A surface O atom (bonded to Si, and to B of the adsorbate; accepting an H bond from O; 0.7 Å below the adsorbate-free surface's top heavy atom) beside reacted BH3 (split into BH2 (on O) and H (on Si)) on a-SiO₂ functionalized with OH at 4.1 groups/nm² (θ = 0.69 nm⁻²) was studied in r2SCAN on r2SCAN+rVV10 geometries (remark: one small patch, and a learned potential made the glass; the surface is metastable, as it has a lower form; other products may be lower), where its ground-state QTAIM charge of O equals -1.60 e and its Bader charge on O in the core-hole state, including the charge of the hole equals -0.91 e.
Within RPBE//rev-vdW-DF2, the conversion of adsorbed CH₃C(C)CC(CH₂)CH₂ and adsorbed oxygen into adsorbed CH₃C(C)CC(CH)CH₂ and adsorbed OH on Ru(10-15) (remark: not checked against measurements) is found to have an energy of reaction with all species adsorbed separately of 0.35 eV.
Within r2SCAN+rVV10 with HSE06 band edges, Bi at the In position in zinc-blende indium phosphide (F-43m) is found to have a no-phonon line energy for hole trapping by the defect in charge state 0 of 0.76 eV, a relaxation energy E_rel (hole capture, initial charge 0) of 0.21 eV, a ⟨ħω⟩ (h⁺ capture, initial q = 0) of 28 meV, a Huang–Rhys factor (lower bound) for hole capture in the 0 charge state of 7.7, a classical activation barrier to radiationless hole capture at a centre of charge 0 of 0.36 eV and a full width at half maximum of the emission band at room temperature for hole capture at charge 0 of 0.26 eV.
Within PBEsol, Fe (Im-3m) (in shear on (110) along [1-10], other stresses relaxed) is found to have an elastic strain energy per atom at a shear strain of 21% of 92.7 meV atom⁻¹ and an elastic strain energy per atom at a shear strain of 24.5% of 118.4 meV atom⁻¹.
An O atom (bonded to 4 In; 3.21 Å from the defect) at an O vacancy holding one H (charge -1; as H on metal; the missing O was bonded to 3 In and 1 Zn; nearest metals Zn at 1.8 Å, In at 1.8 Å, In at 2.2 Å, Zn at 2.9 Å and In at 3.2 Å) in a-InZnO (In:Zn = 2:1) was studied in LAK on r2SCAN geometries (remark: such values missed their lab check; a learned potential made the glass; it may ionize in a larger cell; metals trap two of the electrons, and in HSE06 such forms are almost never as stable as charge +1), where its ¹⁷O NMR quadrupolar coupling parameter C_Q equals -2.09 MHz.
Within scalar-relativistic PBE0, a neutral N atom interacting with a neutral Bi atom in vacuum (energies in the center-of-mass system, collision at zero impact parameter, lowest state found) (remark: not checked against measurements) is found to have a closest-approach distance at 1000 eV of 0.4916 angstrom and a closest-approach distance at 3000 eV of 0.3273 angstrom.
the reaction MoH2(EtCp)2(g) + 7 HCHO(g) → Mo(s) + 7 C2H2(g) + 7 CO(g) + 10 H2(g) was studied in ωB97M(2) with measured sublimation enthalpies (remark: the same calculation in ωB97M-V missed its lab check), where its ΔHr at 298 K equals 15.82 eV.
Within transition-state theory on PBE0-D3(BJ) on r2SCAN+rVV10 geometries, one HF molecule in glassy phosphosilicate network of composition Si₃₂P₄O₇₄ with 0.125 P atoms per Si (remark: not checked against measurements; the glass is a bond-switching model; may hold only below about 10^-1 Pa; uncertain by an order of magnitude or more; a real film may be far more permeable; in some cells a lower path may be missing) is found to have a log10 of the permeability coefficient in mol/(m·s·Pa) at infinite dilution and 25 °C, median over 5 simulation cells of -17.4.
Within transition-state theory with Eckart tunneling on PBE0-D3(BJ)//ωB97X-D3(BJ), the formation of TiF₃ and HF from TiF₄ and a free H atom via gas-phase abstraction (remark: not checked against measurements) is found to have a decadic logarithm of the reaction rate constant in cm³ per molecule per second at 100 °C in the high-pressure limit of -20.3, a decadic logarithm of the reaction rate constant in cm³ per molecule per second at 200 °C in the high-pressure limit of -18.1, a decadic logarithm of the reaction rate constant in cm³ per molecule per second at 300 °C in the high-pressure limit of -16.7 and a decadic logarithm of the reaction rate constant in cm³ per molecule per second at 400 °C in the high-pressure limit of -15.7.
Within r2SCAN, an O atom (bonded to 3 In; 3.11 Å from the defect) at an O vacancy holding one H (charge -1; as H on metal; the missing O was bonded to 2 In and 1 Ga; nearest metals Ga at 2.1 Å, Ga at 2.3 Å, In at 2.6 Å, In at 2.8 Å and In at 3.5 Å) in amorphous InGaZnO4 (remark: such values missed their lab check; a learned potential made the glass; it may ionize in a larger cell; metals trap two of the electrons, and in HSE06 such forms are almost never as stable as charge +1) is found to have a ¹⁷O NMR quadrupolar coupling parameter C_Q of 3.87 MHz and a quadrupolar asymmetry parameter ηQ of 0.33.
The etch step (*Ge)2GeF2 + HF(g) → (*Ge)GeF3 + *GeH (HF breaking the Ge-Ge back bond; once the site has reacted with 1 HF) on H-terminated Si₀.₅Ge₀.₅(100)-(2×1) surface with one H per dimer atom (1.22 nm^2 surface supercell) was studied in ωB97M-V//r2SCAN+rVV10 with a CCSD(T) cluster correction (remark: not checked against measurements; one random arrangement of the alloy), where its adsorption energy E_ads prior to reaction, with negative values for exothermic adsorption equals -0.42 eV and its ΔE from the separated reactants to the product equals -0.04 eV.
The stacking fault (4,3) on (0001) in silicon carbide (SiC) (P6₃mc) (6H, Zhdanov sequence along the outward normal of the Si face) was studied in LDA on r2SCAN geometries, where its fault-induced potential step ΔV (electron potential energy), crossing towards the cation face equals -0.044 eV.
Within r2SCAN with semicore states, a Ga atom (bonded to 5 O at 1.87 to 2.01 Å) in a-InGaO (In:Ga = 1:1) (quenched sample no. 1, free of defects) (remark: such values missed their lab check; a learned potential made the glass) is found to have a C_Q (e²qQ/h) of ⁷¹Ga of 17.0 MHz.
gaseous TiCl2(NH2)⁻ (triplet, anion of: amidodichlorotitanium) was studied in r2SCAN-D4//ωB97X-D3(BJ) (remark: the singlet is spin-contaminated, so the true gap may differ much), where its Eel(S = 0) − Eel(S = 1) equals 0.16 eV.
The reaction MoOF5* + H2 → MoHF5(OH)* on amorphous TiO2 with 4.1 OH per nm², carrying the product of O-H* + MoF6 → O-MoF5* + HF (with that O pulled off the surface in the product's settled form) (simulation cell cross-section 1.46 nm²) was studied in optB88-vdW//r2SCAN+rVV10 (remark: not checked against measurements; one patch of a glass that a learned potential made; the precursor's own reaction is doubtful; the reference surface relaxed to a lower form), where its surface reaction barrier starting from the adsorbed state equals 2.28 eV, its TS energy relative to separated reactants equals 2.25 eV and its reaction energy to the adsorbed products relative to the separated reactants (annealed surface) equals 1.06 eV.
The reaction Si-OH + HF → Si-F + H2O of one molecule with one Si-OH bond in amorphous SiO₂ (OH/Si = 1/6, modeled as Si₃₆O₇₅H₆) (at one 1.6 Å bond picked for a low product, with the attacked Si bonded to 4 O, and the leaving O to 1 H and 1 Si at an angle of 118° to the bond, with the molecule beside it, before it reacts) was studied in r2SCAN+rVV10 (remark: the glass is a bond-switching model), where its Si···O separation of the attacked centre and the leaving atom equals 1.61 angstrom, its Si–F distance (attacked atom to the molecule's F) equals 3.47 angstrom, its distance between the attacking molecule's fluorine and the transferring hydrogen equals 0.95 angstrom and its distance between the leaving O and the transferred H equals 3.82 angstrom.
a (001) superlattice of rutile TiO2 and SnO2 (2 and 2 cation planes in turn, stress-free, space group P-421m, the ideal rutile cell's axes a ≤ b, single domain at 0 K and fixed strain) was studied in PBEsol (remark: the same calculation in r2SCAN+rVV10 missed its lab check; undoped rutile TiO2 comes out much too soft), where its mean out-of-plane relative permittivity over a field sweep of ±1 MV cm⁻¹ equals 26.3, its electric-field-induced polarisation along the stacking direction at 1 MV/cm equals 2.24 μC/cm2 and its Wst (1 MV/cm, E ⊥ layers) equals 1.12 J/cm³.
a-InGaZnO (In:Ga:Zn = 5:1:6) with one O atom replaced by N (on a fourfold-coordinated O site with In neighbors at 1.99, 2.19, 2.20 and 2.24 Å in the defect-free host) was studied in DD-PBE0 (remark: a learned potential made the glass; not checked against measurements, and a related check on crystals missed; a single hole may be bound too weakly; one site in one model), where its correlation energy U equals -0.89 eV.
Within RPBE + dilute-defect thermodynamics, intermetallic ScAl (Pm-3m) (Al excess of 0.2 at.%) (remark: the same calculation in r2SCAN missed its lab check on diffusion in compounds) is found to have a sum of effective vacancy formation energy and migration energy for diffusion via Al vacancies at 300 °C of 3.07 eV, a sum of effective vacancy formation energy and migration energy for diffusion via Sc vacancies at 300 °C of 1.43 eV, an Arrhenius activation energy of Al antisite-vacancy pair diffusion at 300 °C, including defect formation and migration of 1.24 eV, an Arrhenius activation energy of Sc antisite-vacancy pair diffusion at 300 °C, including defect formation and migration of 4.58 eV, a total effective activation energy for diffusion by vacancy pairs (divacancies) at 300 °C, formation plus migration of 2.55 eV and an apparent activation energy for interstitial-mediated diffusion at 300 °C, Al interstitial, formation plus migration of 3.32 eV.
*Mo(NH)F → *Mo(HF)N on β-Mo₂N(001) (Mo/N termination) was studied in RPBE//rev-vdW-DF2 (remark: the barrier may be far too high, as the path may not begin at the reactant's lowest pose), where its activation energy from the adsorbed reactant equals 2.37 eV.
The reaction GeH3SiH3(g) → GeH2SiH3* + H* (dissociative adsorption) at two neighbouring rebonded atoms at a step's foot (bare Si and bare Si) on Si(001)-(2×1) with SB steps having rebonded edges and H passivation away from the reaction site (periodic surface cell, 4.73 nm²) was studied in r2SCAN+rVV10 (remark: not checked against measurements), where its E_ads of the unreacted molecule (negative = bound) equals -0.45 eV and its ΔE_rxn from the separated reactants to the product equals -2.73 eV.
The reaction N-H* + MoO2Cl2 → N-MoO2Cl* + HCl at a full inhibitor layer of methanesulfonic acid (bound by MeSO3H + NH2* → CH3SO3* + NH3; 3.4 per nm²), less one molecule per cell, on non-crystalline Si₃N₄ with 4.3 surface NH₂ and 4.3 surface NH per square nanometer (simulation cell cross-section 1.16 nm²) was studied in r2SCAN+rVV10 (remark: one patch of a glass that a learned potential made; the slab has a lower form), where its reacting Mo-N distance at the transition state equals 2.04 angstrom, its reacting N-H distance at the transition state equals 1.49 angstrom, its reacting Mo-Cl distance at the transition state equals 2.73 angstrom and its reacting H-Cl distance at the transition state equals 1.44 angstrom.
Within r2SCAN, an undercoordinated C atom substituting for Si in the topmost layer and bonded only to three C near the boundary between SiO₂ and the polar faces of 4H-SiC (model 4) (0.9 Å into the 4H-SiC from interface 1, the Si face, (0001), of 4H-SiC against SiO2, total charge 0, reaction: C-H + H2O → C-OH + H2) (remark: one path at one site in one model; the products have a lower arrangement; not checked against measurements) is found to have an E_final − [E(isolated neutral passivated site) + E(H₂O, gas)] of 2.97 eV.
Within transition-state theory on HSE06-D3(BJ)//r2SCAN+rVV10, the reaction MoOF4 → MoOF3* + F* at a full inhibitor layer of acetylacetone (enol) (bound by Hacac + OH* → C5H7O2* + H2O; 3.6 per nm²), less one molecule per cell, on amorphous Al2O3 with 7.2 OH per nm² (1.11 nm² cell, gas at 10 Pa) (remark: not checked against measurements; from a constrained structure, not a true saddle; one patch of a glass that a learned potential made; the slab has a lower form; the true top may be higher; with estimated vibrations) is found to have a lg(k/s⁻¹) for the reaction starting from the adsorbed state, 400 °C of 10.8.
An O atom (bonded to 2 In and 1 Zn; 3.11 Å from the defect) at an O vacancy holding two H (charge 0; as two H on metals; the missing O was bonded to 4 In; nearest metals In at 2.1 Å, In at 2.2 Å, In at 2.6 Å, In at 2.6 Å and In at 3.3 Å) in amorphous indium gallium zinc oxide with an atomic ratio of In:Ga:Zn = 4:2:3 was studied in LAK on r2SCAN geometries (remark: such values missed their lab check; a learned potential made the glass), where its ¹⁷O NMR quadrupolar coupling parameter C_Q equals 5.18 MHz.
gaseous Hf(MeCp)(NMe2) (name: (dimethylamido)(methylcyclopentadienyl)hafnium) was studied in ωB97M-V without VV10//ωB97X-D3(BJ) (remark: not checked against measurements; a ground state's spin is unsure; spin-contaminated), where its orientationally averaged static electronic polarizability equals 24.0 Å3.
OsF₃⁺ → OsF₂⁺ + F (gas phase) was studied in ωB97M-V//ωB97X-D3(BJ) (remark: not checked against measurements), where its dissociation energy at 0 K equals 4.09 eV.
Within PBEsol on r2SCAN geometries, vacancy-assisted Cu migration in intermetallic RuTi (Pm-3m) (replacing ruthenium, with a ruthenium-site vacancy as its partner) (remark: not checked against measurements) is found to have a binding energy of the solute–vacancy pair (positive values mean binding) of 0.04 eV.
gaseous SeEtCl (name: chloro(ethyl)selenium) was studied in CCSD(T)//ωB97X-D3(BJ) (remark: not checked against measurements), where its first vertical ionization energy equals 8.78 eV, its first adiabatic ionization energy equals 8.70 eV, its electron affinity at the fixed neutral geometry equals 0.04 eV and its adiabatic electron affinity equals 1.42 eV.
CH₂CNCH₂* on Al-terminated θ-CuAl₂(001) was studied in RPBE//rev-vdW-DF2 (remark: the same calculation in rev-vdW-DF2 missed its lab check; the surface itself rearranges), where its formation energy (gas-phase references: CH₄, NH₃, H₂) equals 3.96 eV.
An In atom (bonded to 5 O; 2.90 Å from the defect) at an O vacancy holding one H (charge -1; as H on metal; the missing O was bonded to 1 In and 2 Ga; nearest metals Ga at 1.9 Å, In at 2.5 Å, Ga at 2.7 Å, In at 3.0 Å and In at 3.6 Å) in amorphous indium gallium zinc oxide with an atomic ratio of In:Ga:Zn = 1:2:1 was studied in LAK on r2SCAN geometries (remark: such values missed their lab check, which had only other elements; a learned potential made the glass; metals trap two of the electrons, and in HSE06 such forms are almost never as stable as charge +1; includes a lasting rearrangement of the glass; the sign means little, as η is near 1), where its ¹¹⁵In quadrupolar coupling constant C_Q equals -149 MHz.
Within r2SCAN+rVV10//rev-vdW-DF2, CFCOH adsorbed on Rh(211) (remark: the same calculation in rev-vdW-DF2 missed its lab check; the slab's lower magnetic state isn't used) is found to have an E_ads (negative if bound) of -5.23 eV and an energy of formation from H₂O(g), CH₄(g), HF(g) and H₂(g) of 2.53 eV.